compound & system & theory & remark & C_Q(¹⁷O) [MHz] & quadrupolar asymmetry parameter η$_{Q}$ \\
\hline
amorphous mixed oxide of indium, gallium and zinc in the atomic proportions 3:1:1 & O atom (bonded to 2 In and 1 Ga at 1.85 to 2.12 Å), undefected host, quenched structure no. 7 & r2SCAN & such values missed their lab check; a learned potential made the glass & 4.21 & 0.12 \\
amorphous In-Ga oxide (In:Ga = 1:2) & O atom (bonded to 1 In and 2 Ga; 2.38 Å from the defect) at an O vacancy (charge +2; the missing O was bonded to 3 Ga; nearest metals Ga at 1.9 Å, Ga at 2.1 Å, Ga at 2.4 Å, Ga at 3.1 Å and In at 3.3 Å) & r2SCAN & such values missed their lab check; a learned potential made the glass & 4.18 & 0.75 \\
amorphous In-Zn-O with In:Zn = 2:1 & O atom (bonded to 4 In at 2.11 to 2.33 Å), undefected host, quenched structure no. 3 & r2SCAN & such values missed their lab check; a learned potential made the glass; the sign means little, as η is near 1 & 2.24 & 0.98 \\
amorphous mixed oxide of indium, gallium and zinc in the atomic proportions 1:2:1 & O atom (bonded to 2 Ga and 1 Zn; 2.96 Å from the defect) at an O vacancy (charge 0; the missing O was bonded to 1 In and 2 Zn; nearest metals Zn at 1.6 Å, In at 1.6 Å, Zn at 1.9 Å, Ga at 3.4 Å and Ga at 3.6 Å) & r2SCAN & such values missed their lab check; a learned potential made the glass & 5.69 & 0.22 \\